When CrNaO₄Pt [P2₁/m] is calculated with r2SCAN+U, the theoretical band gap Eg is 2.18 eV. When LiAlP2S6 [P312] is calculated with r2SCAN, the enthalpy of formation is -0.74 eV/atom. We ran r2SCAN+rVV10 on AsBaK [P6₃/mmc] and found that its theoretical band gap Eg is 0.89 eV. When Ba₂GaGeZn₂ [Pmmn] is calculated with r2SCAN, the theoretical band gap Eg is 0.00 eV.